DFT results

Q: What does GFN1-xTB (tight binding) give for trigonal Sn₉Si₇ [P3m1, No. 156]?
A: The volume per atom is 28.2 A^3/atom.